Computed values

With HSE, we obtain for TiMo2NbC4 (010) (C2/m) (4.6 Å thick) a work function of 4.12 eV. With r2SCAN+D3(BJ), we obtain for a two-dimensional crystal of SbAsTe3 (Pnma) (3-layer) a cleavage energy of 0.39 J/m2. With HSE, we obtain for neutral antisite cadmium on the germanium sublattice in Ag2CdGeTe4 (I-4) (32-atom host supercell) (remark: doubtful) a calculated widest gap near the Fermi level of 0.626 eV. Calculations on Hf substituting for Ti (site 1 of 2) in D024 TiPd3 (P63/mmc) (1 in 12) with r2SCAN+SOC yield a density of states within about 0.4 eV of the Fermi level of 0.442 states/eV per atom.